When VPd<sub>3</sub> (Fmmm) is calculated with PBE, the lattice constant a is 5.474 Å, the lattice constant b is 5.484 Å, the lattice constant c is 7.848 Å, the density is 10.44 g/cm³ and the mean distance to the nearest neighbour is 2.737 Å. When Ir<sub>2</sub>Cu (I4/mcm) (cell parameters taken from Co<sub>2</sub>Cu) is calculated with LDA, the density of states within about 0.2 eV of the Fermi level is 1.246 states/eV per atom.